formula, symmetry, case, theory, remark, result
Ca2Ni3Ge2, Pmma, -, r²SCAN, -, cell volume per atom 17.8 A^3/atom
In24Al8AsP31, R3m, -, r2SCAN with spin-orbit coupling, -, r²SCAN valence-band split-off gap Δ_so 0.105 eV; spin splitting at the top of the valence band with the r2SCAN meta-GGA 0.000 meV; linear-in-k spin-splitting parameter of the valence band edge from r²SCAN 0.01 eV Å; Rashba character of the spin texture around the valence band maximum in r²SCAN 0.00 %; r2SCAN spin splitting at the conduction band minimum 0.000 meV
LaIr2Zn2, I4/mmm, "(112) surface, sites: 1", "RPA, on RPBE's structures", -, H adsorption energy (RPA) -0.45 eV
orthorhombic Y2TiO5, Pnma, -, PBE0, -, total magnetic moment per atom 0.00 μ_B/atom
Hf2Ni3Rh3, Pmmm, (112) surface, r²SCAN, -, hydrogen adsorption energy calculated with the r²SCAN functional -0.941 eV
LiSc3Pt4, P4/mmm, (104) surface, r2SCAN+rVV10, -, vacuum work function 3.87 eV
Sc6N5, C2/m, N_{i}, r²SCAN, -, binding energy E_b of one inserted N atom 4.35 eV; relaxation volume of one N interstitial -2.0 Å3; Δμ_tot of the cell upon incorporation of a single N atom 0.00 Bohr magnetons
Hf4NbC5, I4/mmm, -, r²SCAN, -, computed electronic band gap 0.00 eV
Pr3InO, Pm-3m, (111) surface, r²SCAN, -, vacuum work function 3.40 eV
Ag2SiS3, P2_1/c, -, HSE, -, computed electronic band gap 2.53 eV
Mg2GeSiN4, Pmn2_1, vanadium substitutional on silicon, "derived from HSE06, and from the study of a defect (r2SCAN, against HSE06's band edges)", -, depth of the V acceptor level from the nearest band edge 0.35 eV
MgHf5N6, C2/m, (131) surface, r²SCAN, -, γ_surf 1.65 J m-2
CaYBiSe4, P2/m, (011) surface, r2SCAN+rVV10, -, γ_surf 0.61 J m-2
La8Zn7C8Sb, Cm, -, GGA-PBEsol, -, total magnetic moment per atom 0.00 μ_B/atom
Y6SbS4, C2/m, -, r²SCAN, -, formation enthalpy -1.87 eV atom⁻¹
DyBiSe3, Pnma, -, r2SCAN+rVV10, 4f moments left out, total magnetic moment per atom 0.00 μ_B/atom
Cs3KEu4Mo8O32, P1, -, HSE, the magnetic order is undecided, maximum atomic magnetic moment μ_max 5.89 Bohr magnetons; magnetization 0.16 T; energy of the lowest non-ferromagnetic order relative to the ferromagnetic state 0.0 meV per magnetic atom
LaMg6Sn2, P4/mmm, -, r²SCAN, -, bulk modulus B_0 48 GPa
ordered HgSe0.25S0.75, C2, -, r²SCAN, -, cell volume per atom 26.1 A^3/atom
RbTiNbO5, Pnma, -, r²SCAN, -, computed electronic band gap 3.29 eV
Hf2Nb2C3, C2/m, (31-1) surface, r²SCAN, -, vacuum work function 3.79 eV
Fe4BeSi2B, I4/mcm, -, r²SCAN, -, maximum atomic magnetic moment μ_max 2.06 Bohr magnetons; magnetization 0.00 T; magnitude of the spin polarization at the Fermi level 0.00 %; energy of the lowest non-ferromagnetic order relative to the ferromagnetic state -35 meV per magnetic atom
ErCu2Ge2, I4/mmm, -, r²SCAN, -, theoretical density 8.91 g/cc; energy relative to the most stable decomposition products -22 meV/atom; electronic DOS g(E_F) 0.20 per eV per atom
Zr2Rh5Si3, Cmc2_1, -, r²SCAN, -, cell volume per atom 14.9 A^3/atom